DFT results

- interstitial O in amorphous Ga2O3, at a site where it rests at charge 0 as a peroxide ion, with O bonded to Ga at 2.14 Å, Ga at 2.16 Å, and O bonded to Ga at 1.84 Å: HSE06 (remark: a learned potential made the glass; not checked against measurements, and a related check on crystals missed; a single hole may be bound too weakly; one site in one model) effective correlation energy U -1.00 eV
- free-standing (011) slab of polar orthorhombic (Pca21) Hf$_{0.5}$Zr$_{0.5}$O$_{2}$ with 8 cation layers, P along c, Hf and Zr ordered on alternate planes, F substituted for 2 O per 37 Å² on each face, 2 F per O removed: r²SCAN on r²SCAN+rVV10 geometries (remark: not checked against measurements; includes the effect of the field from its faces' net charge; rough, as the bare film leaves this phase) energy change from the bare film (per O replaced by 2 F, taking up HF and giving off H2O, negative if favorable) -2.015 eV